Simulation summary

According to r2SCAN+rVV10//rev-vdW-DF2, the reaction CH3CH2OH* → CH3CH2O* + H* on Mo(110) precovered with 8.9 Cl per nm² (1.12 nm² cell) (remark: not checked against measurements; the layer rearranges into a higher form than its reference, and a lower one may exist) has a ΔE_rxn (species adsorbed separately) of -0.86 eV.
According to PBEsol on HSE06 geometries, the P_Ge–P_Si center in zinc blende Si₀.₅Ge₀.₅ (an ordered alloy, charge +1, spin 1/2, about C3v symmetry, nucleus: P with 3 Si at 2.30 Å, part of the defect, 2.68 Å from the atom with the most spin) (remark: the isotropic part lacks core polarization; in a test radical the isotropic part was over 25% off the all-electron value) has a ³¹P isotropic hyperfine interaction a_iso of 709 MHz and a ³¹P anisotropic hyperfine coupling constant b (A∥ = a + 2b) of 73.0 MHz.
According to LAK ΔSCF on r2SCAN geometries, a Ga atom (neighbours O at 1.87, 1.93, 1.96 and 2.05 Å; H at 1.63 Å; nearest metal Ga at 2.88 Å; 1.63 Å from the defect) at an O vacancy with one H 2.1 Å away (charge -1; as H on metal; the missing O was bonded to 3 Ga; the metals nearest to the vacant site are Ga at 1.5 Å, Ga at 1.7 Å, Ga at 2.5 Å, Ga at 3.5 Å and Zn at 3.5 Å) in amorphous gallium-zinc oxide (5:1 Ga:Zn) (remark: not checked against measurements; a learned potential made the glass; metals trap two of the electrons; without the cell's charged background, about 0.2 eV higher per unit of positive charge) has a XPS chemical shift ΔE_b of the Ga 2p level relative to its mean in the defect-free film of -0.18 eV.
According to PBEsol ΔSCF on r2SCAN+rVV10 geometries, a surface O atom (bonded to H and Si, and to Y of the adsorbate; donating an H bond to O; level with the adsorbate-free surface's top heavy atom) beside the adsorbed product of the step O-Y(MeCp)2* + O3 → O-Y(MeCp)(MeCpO3)* (earlier: Y(MeCp)3 binds at O-H and loses MeCp as MeCpH) on α-cristobalite SiO2(101) with 4.9 single silanols per nm² (coverage 0.61 per nm²) (remark: its lab check passed, but had no case like this; the product may have lower forms) has an E_B(O 1s) (adsorbate-free surface E_vac = 0, calibrated to one experimental line) of 538.97 eV and a ΔE_B(O 1s) relative to the substrate line of 1.03 eV.
According to harmonic transition-state theory on optB88-vdW//rev-vdW-DF2, the elementary step N₂H₄* → NH₂NH* + H* on Ir(211) precovered with 1.6 cyclopentadienyl groups per nm² (1.82 nm² cell) (remark: the same calculation in rev-vdW-DF2 missed its lab check on clean surfaces' barriers) has a log10 of the forward rate constant in s⁻¹ at 200 °C of 8.6, a log10 of the forward rate constant in s⁻¹ at 300 °C of 9.3, a log10 of the forward rate constant in s⁻¹ at 400 °C of 9.9 and a log10 of the backward rate constant in site⁻¹ s⁻¹ at 300 °C and unit coverages of 1.9.
At the HSE06 ΔSCF on r2SCAN+rVV10 geometries level, a C atom (bonded to O and Cr; one of 5 alike) of intact adsorbed Cr(CO)6 on hydroxylated (1̄11) face of monoclinic-phase HfO₂ bearing 2.3 terminal and 2.3 bridging OH groups per square nanometer (coverage 0.76 per nm²) (remark: not checked against measurements; a bond of the surface opens; less sure, as electrons probably drifted into a level that the hole pulls down) shows a ΔE_B(C 1s) referenced to gas-phase Cr(CO)₆ (C bonded to O and Cr) of -1.63 eV.
According to r2SCAN+rVV10, a surface O atom (bonded to 2 Zr, and to C of the adsorbate; level with the adsorbate-free surface's top heavy atom) beside intact adsorbed CF3COOH on clean (1̄11) face of ZrO₂ in the monoclinic phase (coverage 0.75 per nm²) (remark: at best metastable, as a reacted form is lower; a bond of the surface opens) has a distance from O to its nearest bonded Zr neighbour of 2.18 angstrom, a maximum bond distance r_max(O–Zr) of 2.21 angstrom and a substrate–adsorbate bond distance d(O–C) of 1.40 angstrom.
At the rev-vdW-DF2 level, CF₃C(O)CCO* dissociation into CC(CF₃)O* and CO* on Rh(100) (remark: this method missed its lab check) shows an activation energy from the adsorbed reactant of 0.54 eV.
According to transition-state theory on r2SCAN+rVV10, the etch step *AlF + *O + HF(g) + H2O(g) → *AlF-F + *O-H + H2O(g) (HF splitting its H-F bond over AlF and O, with H2O as the proton's relay) on amorphous Al₂O₃ with an areal fluorine density of 7.2 atoms/nm² (at a site with one Al that starts bonded to F at 1.78, O at 1.80, O at 1.88, O at 1.88 and O at 1.88 Å, 1.11 nm² cell) (remark: not checked against measurements; a barrierless path may exist; a higher saddle may lie on the way; a lower path may exist; a surface atom is also pulled from its site; one patch of a glass that a learned potential made; one site of one small amorphous model; the products lie above the transition state; the saddle covers only a later part of the step; the surface is metastable, as it has a lower form) has a base-10 logarithm of the rate constant k (s⁻¹) for crossing the activation barrier from the initial state of the reaction path at 25 °C of 7.2, a base-10 logarithm of the rate constant k (s⁻¹) for crossing the activation barrier from the initial state of the reaction path at 250 °C of 9.9 and a base-10 logarithm of the rate constant k (s⁻¹) for crossing the activation barrier from the initial state of the reaction path at 600 °C of 11.5.
At the r2SCAN with half a core hole level, an O atom (neighbours Ga at 1.85 Å (which has 4 O), Zn at 1.93 Å (4 O), In at 2.17 Å (6 O); 3.27 Å from the defect) at an O vacancy (charge 0; the missing O was bonded to 1 Ga and 2 Zn; nearest metals Ga at 1.6 Å, Zn at 1.7 Å, Zn at 2.1 Å, Zn at 2.9 Å and Ga at 3.0 Å) in low-density a-InGaZnO₄ model with ρ = 5.24 g·cm⁻³ (1 eV broadening, energy scale calibrated to ZnO's measured peak) (remark: such values missed their lab check; a learned potential made the glass; includes a lasting rearrangement of the glass) shows an oxygen K-edge photoabsorption onset (defined by σ reaching 0.25 Mb) of 531.72 eV, a normalized first moment of the O K-edge XAS spectrum over 528–548 eV of 538.79 eV, an O K-edge XANES peak energy (peak 1 of 3) of 537.6 eV, an energy position of oxygen K-edge XANES peak 2 of 3 of 543.2 eV and a position of the 3rd of 3 oxygen K-edge X-ray absorption peaks of 545.4 eV.
According to LAK on r2SCAN geometries, an O atom (bonded to 1 Ga and 2 Zn at 1.80 to 1.92 Å) in amorphous gallium-zinc oxide (2:1 Ga:Zn) (defect-free, quenched sample 6) (remark: such values missed their lab check; a learned potential made the glass) has a ¹⁷O quadrupole coupling constant (C_Q) of 5.25 MHz.
According to r2SCAN+rVV10//rev-vdW-DF2, cyclo[C(CH₃)(NCH₃)N(CH₃)Si](ads) → SiC(CH₃)(NCH₃)₂(ads) on Co(0001) (remark: not checked against measurements) has a ΔE_rxn (species adsorbed separately) of 0.28 eV.
At the LAK on r2SCAN geometries level, an O atom (bonded to 3 In and 1 Zn; 3.15 Å from the defect) at an O vacancy holding one H (charge -1; as H on metal; the missing O was bonded to 2 In and 2 Zn; nearest metals Zn at 1.8 Å, In at 1.8 Å, Zn at 2.3 Å, In at 2.3 Å and Zn at 3.3 Å) in amorphous indium-zinc oxide (2:1 In:Zn) (remark: such values missed their lab check; a learned potential made the glass; the structure isn't a minimum in HSE06; it may ionize in a larger cell; metals trap two of the electrons, and in HSE06 such forms are almost never as stable as charge +1) shows a ¹⁷O quadrupole coupling constant (C_Q) of 0.77 MHz.
According to HSE06+rVV10 on r2SCAN+rVV10 geometries, single Ca atom on freestanding monolayer 1H-MoSe₂ with an O_Se substitutional defect in the upper face (remark: the same calculation in r2SCAN+rVV10 missed its lab check) has a depth of the deepest binding site below the free-atom energy (positive if bound) of 2.39 eV, a relative energy of the permeation transition state (reference: isolated atom) of 1.54 eV, a relative energy of the deepest site (zero: adatom on pristine sheet) of -1.17 eV and an energy change from an adatom on the pristine sheet to the transition state for crossing the sheet of 2.76 eV.
According to r2SCAN on HSE06 geometries, the Zn_Al–Vac_Al center in wurtzite AlN (P6₃mc, #186) (charge -1, spin 3/2, about Cs symmetry, nucleus: N with 2 Al at 1.83 to 1.84 Å and 1 Zn at 1.97 Å, with the most spin) has a ¹⁴N quadrupole coupling constant e²qQ/h of 5.00 MHz and an integrated spin magnetization in the atom's Voronoi volume of 0.770 electrons.
According to HSE06 on r2SCAN geometries, a Zn atom (neighbours O at 1.97, 1.98 and 2.01 Å; H at 1.58 Å; nearest metal Zn at 2.72 Å; 1.58 Å from the defect) at interstitial H (charge -1; as H on metal; nearest metals Zn at 1.6 Å, Zn at 1.8 Å, Zn at 2.2 Å, Zn at 3.3 Å and Zn at 3.3 Å) in amorphous indium-zinc oxide (1:5 In:Zn) (remark: such values missed their lab check; a learned potential made the glass; usually not the lowest form at this charge; includes a lasting rearrangement of the glass) has a ⁶⁷Zn quadrupolar coupling constant C_Q of -20.5 MHz and an asymmetry parameter η of the electric field gradient tensor of 0.33.
At the r2SCAN + T-matrix and Boltzmann transport level, the point defect Re_Mg in periclase (MgO) (charge -1, no free-carrier scattering, 1e20 defects/cm³, 300 K, relaxation-time approximation) (remark: this method missed its lab check on dopants that give free carriers; the defect's scattering is probably a little low) shows a frequency at which the cumulative κ_L reaches 50% of its total of 7.0 THz and a mean free path below which phonons carry 50% of the heat of 16 nm.
According to RPBE at r2SCAN's lattice, the Al_Ga–Si_Ga center in monoclinic Ga₂O₃ (charge +1, at a 6-fold site of Ga and a 4-fold site of Ga, Cs symmetry, local vibrational mode: the highest of 4, mainly a stretch of O-Si) (remark: its lab check passed, but had no case like this) has a harmonic wavenumber ν̃ of 883 cm-1.
At the r2SCAN level, an O atom (bonded to 3 In; 3.42 Å from the defect) at an O vacancy holding one H (charge -1; as H on metal; the missing O was bonded to 2 In and 1 Ga; nearest metals Ga at 1.9 Å, In at 2.2 Å, In at 2.3 Å, In at 3.0 Å and In at 3.6 Å) in amorphous indium-gallium oxide (2:1 In:Ga) (remark: not checked against measurements; a learned potential made the glass; it may ionize in a larger cell; metals trap two of the electrons, and in HSE06 such forms are almost never as stable as charge +1; includes a lasting rearrangement of the glass; without the cell's charged background, about 0.2 eV higher per unit of positive charge; with the core hole its sign may differ) shows an initial-state O 1s core-level binding energy shift relative to the O average in the defect-free film of -0.51 eV and an initial-state chemical shift of the O 1s XPS binding energy from the same atom's defect-free value of 0.13 eV.
According to HSE06 on r2SCAN geometries, an O atom (of a hydroxyl; neighbours In at 2.22 Å (which has 6 O), In at 2.23 Å (6 O), In at 2.27 Å (6 O); H at 0.989 Å; 0.99 Å from the defect) at interstitial H (charge -1; as a hydroxyl; nearest metals In at 2.6 Å, In at 2.7 Å, In at 2.7 Å, In at 2.8 Å and In at 2.9 Å) in amorphous indium gallium zinc oxide with an atomic ratio of In:Ga:Zn = 2:3:1 (remark: such values missed their lab check; a learned potential made the glass; it may ionize in a larger cell; metals trap two of the electrons, and in HSE06 such forms are almost never as stable as charge +1; includes a lasting rearrangement of the glass) has a ¹⁷O quadrupole coupling constant (C_Q) of -5.00 MHz and an asymmetry parameter η of the electric field gradient tensor of 0.45.
At the ωB97M-V//r2SCAN+rVV10 level, the ligand transfer F* + TiCl4 → Cl* + TiFCl3, which hands Cl to a top Hf atom (originally bonded to 6 F; already with 2 Cl in place of as many F) on (100) HfF₄ (1.52 nm² cell) (remark: not checked against measurements) shows a reactant adsorption energy before reaction (negative means binding) of -1.05 eV.
At the ωB97X-D3(BJ) level, the reactant complex of the gas-phase ligand exchange MoH2(EtCp)2 + AlCl3 → MoH(EtCp)2Cl + AlHCl2 (singlet) shows an entropy relative to the separated reactants at 298 K and 1 bar of -187.4 J/(mol K), a Mo–Al distance for the extra bond between the two reactants of 2.73 angstrom, a Mo-Al Mayer bond order (extra bond between the reactants) of 0.48, a H–Al distance for the extra bond between the two reactants of 2.08 angstrom, a H-Al Mayer bond order (extra bond between the reactants) of 0.14 and a sum of Hirshfeld charges on the atoms of the first reactant of 0.52 e.
According to harmonic transition-state theory on r2SCAN+rVV10//rev-vdW-DF2, Si₃H₈* → SiH₃SiH₂* + SiH₃* on the (100) face of CoSi, Co/Si-terminated, with 4.3 PF₃ nm⁻² preadsorbed (1.17 nm² cell) (remark: the same calculation in rev-vdW-DF2 missed its lab check on clean surfaces' barriers; only an estimate, as no saddle converged; the slab's lower magnetic state isn't used) has a log10 of the forward rate constant in s⁻¹ at 200 °C of -2.1, a log10 of the forward rate constant in s⁻¹ at 300 °C of 0.5, a log10 of the forward rate constant in s⁻¹ at 400 °C of 2.3, a log10 of the backward rate constant in site⁻¹ s⁻¹ at 300 °C and unit coverages of -6.2 and a log10 of the reactive uptake coefficient at 300 °C, excluding site blocking by the layer of -5.6.
According to HISS, a Si vacancy with added 2 H near the interface of SiO2 on the polar faces of 4H-SiC (0.7 Å into the 4H-SiC from interface 1, the Si face, (0001), of 4H-SiC against SiO2) (remark: one site in one model; shallow levels aren't counted; the passivant doesn't stay bonded at the defect; the defect moves or rebonds away from this site; includes a wider rearrangement of the stack; its depth differs with its charge; a broken-symmetry spin state) has an equilibrium charge state for E_F = E_VBM of 4H-SiC of 4 e and a stable charge state at the CBM of 4H-SiC of -2 e.